Computed values

Calculations on Au2ZnCl4 (space group I-42m) with PBEsol yield a calculated band gap of 0.90 eV.